DFT results

tetragonal CuGeP$_2$ (I-42d) / LDA / cell volume per atom: 18.0 Å3/atom
hexagonal RbAgS (P6$_3$/mmc) / GAM / E$_f$: -0.54 eV atom⁻¹
orthorhombic Au$_4$PdSn$_3$ (Pmm2) / HSE06 / calculated band gap E$_g$: 0.00 eV
PdNi (Pm-3m) / r²SCAN+rVV10 / net magnetic moment μ: 0.57 μB per atom
tetragonal LaFeMnSi$_2$ (I-4m2) / PBEsol / cell volume per atom: 16.2 Å3/atom
trigonal Ru$_2$NiAl$_3$ (P-3m1), (0001) in-plane biaxial strain of +4.5%, no out-of-plane cell relaxation / SevenNet-0 (machine-learned potential) (remark: without LO-TO splitting) / highest Γ-point phonon frequency: 254 cm⁻¹
Ge6SSeTe4 (P3m1), (0001) plane strained biaxially by -2% / rVV10 / calculated minimum direct band gap: 0.787 eV
monoclinic Rb$_2$CaThTe$_4$ (P2/m) / MACE-MPA-0 (machine-learned potential) / bulk modulus B: 24 GPa